DFT results

crystal; space group; system; functional; largest shift of a host atom [Å]
CdZn₇S₇Se; No. 6; neutral Sᵢ center, 32-atom cell; r²SCAN; 1.304
CeZn₅; No. 191; neutral Hᵢ center, 36-atom cell; PBEsol; 0.132
Tl₂Au₄S₃; No. 59; neutral Sᵢ center, 36-atom cell; HSE06; 0.416
Sn₃Te₄; No. 166; neutral Neᵢ center, 28-atom cell; r2SCAN+rVV10; 0.170
InAl₅N₅P; No. 8; neutral Hᵢ center, 36-atom cell; r²SCAN; 0.135
W₂MoVTe₈; No. 44; neutral Teᵢ center, 24-atom cell; rVV10; 1.715
Nb₄B₂SnGe; No. 187; neutral Oᵢ center, 32-atom cell; r²SCAN; 0.534
In₅GaP₂Sb₄; No. 8; neutral Cuᵢ center, 24-atom cell; r²SCAN; 0.204
Sr₂AuZn₃; No. 69; neutral Auᵢ center, 36-atom cell; r²SCAN; 1.141
UAs; No. 225; neutral Uᵢ center, 32-atom cell; PBEsol; 0.254
Hf₆PdIn₂; No. 189; neutral Hfᵢ center, 27-atom cell; r²SCAN; 0.634
La₂Ru₂Al; No. 71; neutral V_Ru center, 35-atom cell; r²SCAN; 0.258